Crystal  Symmetry  Functional  Remark  Enthalpy of formation [eV per atom]
BiSbS3  No. 8  DFT (LDA)  doubtful: it includes the strain energy of another functional's geometry  -0.4
NbSi4C5  R3m  PET-MAD-S 1.6 (machine-learned potential)  -  -0.2
Pb2In2Se5  No. 164  rev-vdW-DF2  -  -0.5
GeTa4C4Sn  P3m1  WC  doubtful: it includes the strain energy of another functional's geometry  0.2